| Formula | Symmetry | Case | Theory | Result | measured |
|---|---|---|---|---|---|
| ZrV2O5 | Pmc21 | - | r²SCAN+U | calculated density 5.58 g cm⁻³ | - |
| TaSb2 | C2/m | - | DFT-r2SCAN | calculated density 10.33 g cm⁻³; energy above the convex hull of competing phases -55 meV/atom; crystal binding energy relative to isolated atoms 4.53 eV per atom; D(E_F) 0.11 per eV per atom | - |
| johannsenite (CaMnSi2O6) | - | - | r²SCAN+U | calculated density 3.54 g cm⁻³; energy above the convex hull of competing phases 0 meV/atom | density 3.45 g/cm³ (johannsenite) |
| YCr2As3 | P63/mmc | - | r²SCAN+rVV10 | calculated density 6.08 g cm⁻³; energy above the convex hull of competing phases 44 meV/atom; crystal binding energy relative to isolated atoms 4.34 eV per atom; D(E_F) 0.12 per eV per atom | - |
| CaLaGaP | Cmcm | - | SCAN | calculated density 4.31 g cm⁻³; D(E_F) 0.46 per eV per atom | - |
| ZrVGe2 | P21/m | - | DFT-r2SCAN | calculated density 6.94 g cm⁻³; energy above the convex hull of competing phases 194 meV/atom; crystal binding energy relative to isolated atoms 5.00 eV per atom; D(E_F) 0.41 per eV per atom | - |
| Heusler ScNi2Al | - | - | DFT-r2SCAN | calculated density 5.81 g cm⁻³; energy above the convex hull of competing phases -2 meV/atom; crystal binding energy relative to isolated atoms 4.84 eV per atom; D(E_F) 0.54 per eV per atom | - |
| BeCoS2 | R3m | - | DFT-r2SCAN | calculated density 3.39 g cm⁻³; energy above the convex hull of competing phases 47 meV/atom; crystal binding energy relative to isolated atoms 4.43 eV per atom | - |
| L12 FeNi3 | Pm-3m | - | DFT-r2SCAN | calculated density 8.87 g cm⁻³; energy above the convex hull of competing phases -29 meV/atom; crystal binding energy relative to isolated atoms 4.79 eV per atom; D(E_F) 0.61 per eV per atom | - |
| LaF3 | Pnma | - | DFT-r2SCAN | calculated density 5.69 g cm⁻³; energy above the convex hull of competing phases 12 meV/atom; crystal binding energy relative to isolated atoms 6.14 eV per atom | LaF3 (P-3c1): density 5.9 g/cm³ (293 K), cohesive energy 6.13 eV per atom (heats of formation) |
| MnAl9Si2 | P-3m1 | - | DFT-r2SCAN | calculated density 3.23 g cm⁻³; energy above the convex hull of competing phases 120 meV/atom; crystal binding energy relative to isolated atoms 3.71 eV per atom; D(E_F) 0.37 per eV per atom | - |
| Li6Ni2CuN3 | R-3 | - | DFT-r2SCAN | calculated density 3.45 g cm⁻³; energy above the convex hull of competing phases 11 meV/atom; crystal binding energy relative to isolated atoms 3.47 eV per atom; D(E_F) 0.03 per eV per atom | - |
| MgCr2S4 | Fd-3m | - | DFT-r2SCAN | calculated density 3.23 g cm⁻³; energy above the convex hull of competing phases -23 meV/atom; crystal binding energy relative to isolated atoms 4.18 eV per atom | - |
| MgCo3Zn2 | P3m1 | - | DFT-r2SCAN | calculated density 6.90 g cm⁻³; energy above the convex hull of competing phases 35 meV/atom; crystal binding energy relative to isolated atoms 3.19 eV per atom; D(E_F) 0.41 per eV per atom | - |
| TbMo2Fe10 | Immm | - | DFT-PBEsol | calculated density 9.22 g cm⁻³; D(E_F) 1.00 per eV per atom | TbMo2Fe10 (ThMn12 type, I4/mmm): density 8.6411 g/cm³ (theoretical density from lattice constants) |
| Ba4TaV3O12 | Immm | - | DFT-r2SCAN | calculated density 6.97 g cm⁻³; energy above the convex hull of competing phases 33 meV/atom; crystal binding energy relative to isolated atoms 6.29 eV per atom | - |
| MgTi2Au | P21/m | - | DFT-r2SCAN | calculated density 7.51 g cm⁻³; energy above the convex hull of competing phases 136 meV/atom; crystal binding energy relative to isolated atoms 3.89 eV per atom; D(E_F) 0.43 per eV per atom | - |
| Pd7Pt6Cu19 | P4/mmm | - | DFT-r2SCAN | calculated density 12.43 g cm⁻³; energy above the convex hull of competing phases 11 meV/atom; crystal binding energy relative to isolated atoms 4.41 eV per atom; D(E_F) 0.40 per eV per atom | - |
| Ti3OsIr | C2/m | - | DFT-r2SCAN | calculated density 11.68 g cm⁻³; energy above the convex hull of competing phases 24 meV/atom; crystal binding energy relative to isolated atoms 6.63 eV per atom; D(E_F) 0.49 per eV per atom | - |
| Bi2PtO6 | C2/c | - | r²SCAN+rVV10 | calculated density 10.30 g cm⁻³; energy above the convex hull of competing phases 78 meV/atom; crystal binding energy relative to isolated atoms 4.13 eV per atom; D(E_F) 0.37 per eV per atom | - |
| CrO3 | Ama2 | - | r²SCAN+rVV10 | calculated density 3.02 g cm⁻³; crystal binding energy relative to isolated atoms 4.73 eV per atom | density 2.74 g/cm³, cohesive energy 1733.6 kJ/mol (298 K) |
| GeV2O7 | Pa-3 | - | r²SCAN+rVV10 | calculated density 3.31 g cm⁻³; energy above the convex hull of competing phases 42 meV/atom; crystal binding energy relative to isolated atoms 5.67 eV per atom | - |
| NiIn2GeO6 | R3 | - | r²SCAN+U | calculated density 6.92 g cm⁻³; energy above the convex hull of competing phases 51 meV/atom | - |
| W4Tc | P42/mmc | - | DFT-r2SCAN | calculated density 17.58 g cm⁻³; energy above the convex hull of competing phases 72 meV/atom; crystal binding energy relative to isolated atoms 7.55 eV per atom; D(E_F) 0.77 per eV per atom | - |
| BaZn4 | I4/mmm | no spin | DFT-r2SCAN | calculated density 6.02 g cm⁻³; crystal binding energy relative to isolated atoms 1.78 eV per atom; D(E_F) 0.587 per eV per atom | - |
| YPtGaO5 | P212121 | - | r²SCAN+U | calculated density 8.17 g cm⁻³ | - |
| WZ InP | - | - | r²SCAN+rVV10 | calculated density 4.75 g cm⁻³; energy above the convex hull of competing phases -247 meV/atom; crystal binding energy relative to isolated atoms 3.44 eV per atom | InP (F-43m): density 4.787 g/cm³ (300 K), cohesive energy 3.36 eV per atom (atomisation enthalpy) |
| Si2Sb2Te | P2/c | - | r²SCAN+rVV10 | calculated density 4.89 g cm⁻³; energy above the convex hull of competing phases 79 meV/atom; crystal binding energy relative to isolated atoms 3.51 eV per atom; D(E_F) 0.09 per eV per atom | - |
| PtSi2As4 | P-1 | ISPIN = 1 | r²SCAN+rVV10 | calculated density 6.10 g cm⁻³; crystal binding energy relative to isolated atoms 4.29 eV per atom | - |
| BiTeS4 | C2 | no spin | r²SCAN+rVV10 | calculated density 4.94 g cm⁻³; crystal binding energy relative to isolated atoms 3.02 eV per atom | - |
| RuIrSe4 | Pmn21 | - | r²SCAN+rVV10 | calculated density 8.92 g cm⁻³; energy above the convex hull of competing phases 11 meV/atom; crystal binding energy relative to isolated atoms 4.65 eV per atom | - |
| NaCoAs | P4/nmm | - | DFT-r2SCAN | calculated density 4.98 g cm⁻³; energy above the convex hull of competing phases 19 meV/atom; crystal binding energy relative to isolated atoms 3.22 eV per atom; D(E_F) 0.64 per eV per atom | - |